At the r2SCAN on r2SCAN+rVV10 geometries level, a surface Ir atom (bonded to H and 9 Ir; 1.2 Å below the adsorbate-free surface's top heavy atom) beside reacted CH2 (split into CH (on Ir and O) and H (on Ir)) on Ir(111) with a quarter monolayer of O adsorbed at fcc hollows in a (2×2) pattern (coverage 0.98 per nm²) (remark: other products may be lower) shows a ground-state q_Bader(Ir) of 0.00 e and a Bader charge on Ir in the core-hole state, including the charge of the hole of -0.19 e.